formula & symmetry & case & functional & remark & result \\
\hline
single Zn interstitial in amorphous sp² BN & - & charge state 0, averaged over cells & HSE06 on r2SCAN geometries & not checked against measurements; the glass is a bond-switching model; charge or spin leaves the guest in some cells; an electronic state is unsure; may be too low, as a lower state was found & barrier to diffuse 10 Å from its lowest-energy site 3.32 eV \\
gaseous Ru(CO)2(PH3) & - & name: dicarbonyl(phosphine)ruthenium & r2SCAN-D4//ωB97X-D3(BJ) & not checked against measurements & first vertical ionization energy 6.99 eV; adiabatic ionization energy (AIE) 6.89 eV; EA_vert 1.10 eV; adiabatic electron affinity (AEA) 1.50 eV; first VDE of the corresponding monoanion 1.84 eV \\
reaction Mo(N(CH3)2)4* + H* → Mo(N(CH3)2)3* + HN(CH3)2* on Mo(110) precovered with 4.6 H per nm² & - & surface cell area 1.75 nm² & rev-vdW-DF2 & - & Mo-N bond length in the transition state (breaking bond) 2.33 Å; transition-state N–H distance for the bond being formed 1.29 Å; imaginary frequency of the transition state (magnitude, rigid slab) 978 cm⁻¹; net atomic Bader charges summed over the adsorbate in the transition state -0.76 e; ZPE(TS) − ZPE(reactant state) -0.01 eV \\
freestanding (101)-oriented ZrO$_{2}$ thin film 8 cation layers thick, cut from the ferroelectric orthorhombic Pca2_1 phase & - & c as the polar axis, O exchanged for F on the negative surface and F⁻ adsorbed on the positive surface, 3 of each per 1×2 cell of area 74 Å² & r2SCAN+rVV10 & not checked against measurements; includes the effect of the field from its faces' net charge & area-normalized excess energy ΔE/2A (average of both faces, relative to the crystal and free HF and H$_{2}$O at 0 K) 0.984 J m⁻²; ΔE vs. bulk m-phase (P21/c) and free HF and H$_{2}$O at 0 K 319.4 meV per cation; per-pair energy of placing charges on the bare film's surfaces by reaction with HF and elimination of H$_{2}$O (negative means energetically favourable) -3.577 eV \\
Pt$_{2}$Al$_{3}$ & No. 164 & Al$_{\mathrm{Pt}}$ defect & r2SCAN + dilute-defect thermodynamics & not checked against measurements & apparent activation energy of defect formation at 300 °C in the perfectly stoichiometric compound 1.84 eV; apparent defect formation energy at 300 °C, 0.2 at.% excess Al 0.00 eV; apparent defect formation energy at 300 °C, 0.2 at.% excess Pt 4.32 eV \\
elementary step SiHCl* → SiCl* + H* at the Co/Si-terminated (110) surface of CoSi$_{2}$ & - & - & rev-vdW-DF2 & not checked against measurements & reaction energy for separately adsorbed reactants and products -0.46 eV \\
gas-phase ion-pair formation e⁻ + Ni(CO)(CNMe) → Ni(CO)⁺ + CNMe⁻ (as loosely held pieces) + e⁻ & - & CNMe: methyl isocyanide & CCSD(T)//ωB97X-D3(BJ) & not checked against measurements; some of this molecule's thresholds have a large triples correction & reaction threshold energy from thermochemistry at 0 K 10.11 eV \\
amorphous SiO$_{2}$ surface with an OH density of 4.1 nm⁻² & - & reaction Mo(cht)(CO)3 → Mo(cht)(CO)2* + CO (Mo(cht)(CO)3 = tricarbonyl(cycloheptatriene)molybdenum) at a full inhibitor layer of (dimethylamino)trimethylsilane (bound by SiMe3(NMe2) + H* → SiC3H9* + C2H7N; 2.8 per nm²), 1.45 nm² supercell & HSE06-D3(BJ)//r2SCAN+rVV10 & not checked against measurements; a spectator ligand has slipped on or left its metal; one patch of a glass that a learned potential made; the slab has a lower form & E(adsorbed products) − E(separated reactants) 2.08 eV \\
rhombohedral BaTiO$_{3}$ & - & C$_{\mathrm{Ti}}$ defect & DD-RSH-CAM & - & nearest-neighbour C–O distance, charge state +4 1.27 Å; C off-site displacement, q = +4 0.91 Å; nearest-neighbour C–O distance, charge state +3 1.27 Å; C off-site displacement, q = +3 0.86 Å; nearest-neighbour C–O distance, charge state 0 1.27 Å; C off-site displacement, q = 0 0.98 Å \\
glassy InGaZnO$_{4}$ & - & O atom (neighbours Ga at 1.88 Å (which has 3 O), Zn at 2.00 Å (4 O), Zn at 2.07 Å (4 O), In at 2.29 Å (6 O); 2.72 Å from the defect) at an O vacancy (charge +1; the missing O was bonded to 1 In, 1 Ga and 2 Zn; nearest metals Ga at 1.9 Å, Zn at 2.3 Å, In at 2.4 Å, Zn at 2.4 Å and In at 3.6 Å) & HSE06 on r2SCAN geometries & not checked against measurements; a learned potential made the glass; it may ionize in a larger cell; this form is never the stable one in HSE06 & isotropic component of the ¹⁷O hyperfine tensor -98.0 MHz; principal ¹⁷O hyperfine coupling constant of smallest magnitude -86.0 MHz; intermediate-magnitude principal component of the oxygen-17 hyperfine interaction -87.0 MHz; largest-magnitude principal component of the oxygen-17 hyperfine interaction -122 MHz \\
gaseous Rh(N2)⁻ & - & singlet, anion of: (dinitrogen)rhodium & ωB97X-D3(BJ) & - & zero-point energy 0.202 eV \\
Zn at the hcp Ru Σ7 (21$\bar{3}$0)[0001] symmetric tilt GB & - & solute concentration at the boundary of 1 atom/0.61 nm² & GGA-PBEsol & only its sign in r2SCAN was checked against measurements; the host has moments that may be an artifact & effect of solute on work of separation, per solute atom, Rice-Wang (positive = cohesion-enhancing, negative = embrittling), without solute rearrangement to other surface sites -0.60 eV \\